Simulation summary

With r²SCAN on HSE06 geometries, we obtain for Fe on Si's site in β-Si3N4 (space group P63/m) (charge -1, spin 5/2, about Cs symmetry, nucleus: N with 2 Si at 1.68 Å and 1 Fe at 1.89 Å, 1.89 Å from the atom with the most spin, mean of 2 alike) a quadrupolar coupling constant CQ for nitrogen-14 of -1.13 MHz and a Voronoi spin population of the atom of 0.184 electrons.
Calculations on O on N's site next to interstitial F in wurtzite GaN (space group P63mc) (charge +1, spin 1/2, about C1 symmetry, nucleus: N with 3 Ga at 1.89 to 1.95 Å, with the most spin) with r²SCAN on HSE06 geometries (remark: this charge is never the stable one) yield a quadrupolar coupling constant CQ for nitrogen-14 of 3.90 MHz and a Voronoi spin population of the atom of 0.796 electrons.
Calculations on Si on the N site (SiN) in aluminum nitride (charge 0, spin 1/2, about C1 symmetry, nucleus: N with 4 Al at 1.87 to 1.89 Å, 3.13 Å from the atom with the most spin) with r²SCAN on HSE06 geometries yield a quadrupolar coupling constant CQ for nitrogen-14 of -0.54 MHz and a Voronoi spin population of the atom of 0.029 electrons.